r2SCAN+rVV10 predicts that an F atom (bonded to P; accepting 2 H bonds from O; one of 4 alike) of intact adsorbed PF5 on hydroxylated α-Al₂O₃(0001) surface with 15.3 bridging OH groups per nm² (coverage 0.73 × 10¹⁴ cm⁻²) (remark: at best metastable, as a reacted form is lower; a bond of the surface opens) has a bond length F-P of 1.62 Å, a shortest hydrogen-bond length from H to its acceptor (accepted from O) of 1.95 Å and a height above the adsorbate-free surface's top heavy atom of 2.3 Å.
transition-state theory on rev-vdW-DF2//r2SCAN+rVV10 predicts that the reaction N-H* + MoCp2H2 → N-MoH(C5H5)2* + H2 (MoCp2H2 = bis(cyclopentadienyl)dihydridomolybdenum) at a full inhibitor layer of acetylacetone (enol) (bound by Hacac + NH2* → C5H7O2* + NH3; 3.4 per nm²), less one molecule per cell, on NH₂/NH-terminated amorphous Si₃N₄ (4.3 NH₂/nm², 4.3 NH/nm²) (1.16 nm² slab cell, gas phase at 10 Pa) (remark: not checked against measurements; a spectator ligand has slipped on or left its metal; an unconfirmed saddle; its edge-sharing tetrahedra may be unusually reactive; one patch of a glass that a learned potential made; the separated products may be too high; the slab has a lower form; with estimated vibrations) has a log10 of the net rate per site in s⁻¹, ignoring competing reactions (150 °C) of -32.8, a log10 of the net rate per site in s⁻¹, ignoring competing reactions (250 °C) of -26.9 and a log10 of the net rate per site in s⁻¹, ignoring competing reactions (350 °C) of -22.8.
HISS gives S on O's site in InGaZnO4 [P2/m] (with its cations ordered, on the O site with 2 Ga + 2 Zn neighbours at a mean 2.03 Å, net spin 0 μB at charge +2 and 1 μB at charge +1, in a metastable form at charge +2) (remark: one charge is never the lowest (negative U); this method missed its lab check) a transition level above valence band (+2/+1) of 1.54 eV and a transition level below conduction band (+2/+1) of 2.50 eV.
ωB97M-V//r2SCAN+rVV10 gives the reaction [C4H9S]* + HfI4 → I* + [C4H9S]HfI3 at a full inhibitor layer of butanethiol (bound by BuSH + OH* → C4H9S* + H2O; 3.3 per nm²) on amorphous HfO₂ with 6.7 OH/nm² (1.19 nm² surface unit cell) (remark: not checked against measurements; from a constrained structure, not a true saddle; one patch of a glass that a learned potential made) a transition-state energy (relative to the separated reactants) of -0.86 eV and an activation barrier (from the adsorbed state) of 0.70 eV.
harmonic transition-state theory on r2SCAN+rVV10//rev-vdW-DF2 predicts that the reaction CH3NC(CH3)NCH* → CH3NC(CH3)N* + CH* on Al-terminated RuAl(100) (remark: the same calculation in rev-vdW-DF2 missed its lab check on barriers) has a log10 of the forward rate constant in s⁻¹ (200 °C) of 2.4, a log10 of the forward rate constant in s⁻¹ (300 °C) of 4.4 and a log10 of the forward rate constant in s⁻¹ (400 °C) of 5.8.
r2SCAN predicts that an O atom (bonded to 1 In and 3 Zn; 3.29 Å from the defect) at an O vacancy (charge +2; the missing O was bonded to 2 In and 2 Zn; nearest metals In at 2.2 Å, Zn at 2.5 Å, Zn at 2.5 Å, In at 2.7 Å and In at 3.2 Å) in a-InZnO (In:Zn = 1:3) (remark: not checked against measurements; a learned potential made the glass; without the cell's charged background, about 0.2 eV higher per unit of positive charge; with the core hole its sign may differ) has an initial-state O 1s binding-energy shift (relative to its element's mean in the defect-free film) of -0.10 eV and an initial-state O 1s binding-energy shift (relative to the same atom without the defect) of -0.05 eV.
CCSD(T)//PBE0-D3(BJ) predicts that the gas-phase reaction InCl2(O2CH) → InHCl2 + CO2 (remark: not checked against measurements) has an activation enthalpy at 298 K (one step) of 165.0 kJ/mol.
ωB97M-V//ωB97X-D3(BJ) predicts that gaseous GeOCl (name: chlorooxogermanium) (remark: not checked against measurements; spin-contaminated) has a vertical ionization energy of 10.51 eV.
HSE06 gives N at an interstitial site (Nᵢ) in 2H-tungsten diselenide (Δμi = 0 for all elements, relative to the elemental phases) (remark: not converged with the cell's size; a lower state may be missing; not checked against measurements) a formation energy with Fermi level at valence band top (charge +1) of 2.80 eV.
RPBE on rescaled r2SCAN geometries gives the V_Zr–H complex in zirconium carbide [Fm3̄m, #225] (H coordination: 5 Zr, host C off-site) (remark: not checked against measurements; the lone vacancy reconstructs, with host C displaced off the lattice sites) a binding energy of interstitial H to the vacancy (positive if they attract, without zero-point energy) of 1.63 eV and a binding energy of interstitial H to the vacancy (positive if they attract, with zero-point energy from r2SCAN) of 1.78 eV.
transition-state theory on rev-vdW-DF2//r2SCAN+rVV10 gives the reaction O-H* + Mo(NMe2)4 → O-Mo(NMe2)3* + HNMe2 (with further changes of bonds; Mo(NMe2)4 = tetrakis(dimethylamido)molybdenum) on amorphous Ta₂O₅ with 4.7 OH/nm² (1.27 nm² slab cell, gas phase at 10 Pa) (remark: this method missed its lab check on sticking probabilities; a spin crossing wasn't calculated; one patch of a glass that a learned potential made; other bonds change too; the path was followed in a higher electronic state; the slab has a lower form; with estimated vibrations) a log10 of the net rate per site in s⁻¹, ignoring competing reactions (150 °C) of 1.6, a log10 of the net rate per site in s⁻¹, ignoring competing reactions (250 °C) of 1.0, a log10 of the net rate per site in s⁻¹, ignoring competing reactions (350 °C) of 0.6 and a log10 of the net rate per site in s⁻¹, ignoring competing reactions (450 °C) of 0.4.
PBEsol predicts that the (110) surface of cobalt disilicide (structure: fluorite (C1), reconstruction: none, vicinal to: (111), terrace termination: full Si-Co-Si layer, edge termination: second lowest in PBEsol energy at mid-range μ, least coordinated atom: Si (CN 3), Si surplus over bulk and terraces: 1 per period) (remark: not checked against measurements) has a surface energy (chemical potentials midway between the pure elements' limits) of 2.59 J/m2.